Calculated properties

compound	symmetry	case	functional	remark	result
GaAlPAs	Pmm2	at 6 GPa	DFT (PBEsol)	doubtful	static dielectric constant 11.8
NaGeBiTe3	P3m1	+2% strain along [0001], no Poisson relaxation	HSE06 hybrid DFT	-	computed smallest direct gap 1.596 eV; hole mass (harmonic mean over directions) 0.438 m_e; energy relative to the unstrained cell 1.645 meV/atom; uniaxial stress, positive in tension 0.905 GPa
BaTi2GaO6	Cm	-	DFT (PBEsol)	-	formation energy -2.68 eV per atom
delafossite CuInO2	R-3m	+4.5% shear strain between [1-100] and [11-20]	DFT (PBEsol)	-	energy relative to the unstrained cell 4.322 meV/atom; shear stress 2.254 GPa
Sc5AsTe4	Immm	-	DFT (PBEsol)	-	bulk modulus 73 GPa
Ir3Rh2	I4/mmm	-	r2SCAN meta-GGA	-	density of states within about 0.2 eV of the Fermi level 1.039 states/eV per atom
Nb11W	Immm	at 10 GPa	PET-MAD-S 1.6 (machine-learned potential)	-	volume 16.7 Å³ per atom
CaAu2GeS2Se2	C2	-	TASK	doubtful	electron effective mass 0.37 electron masses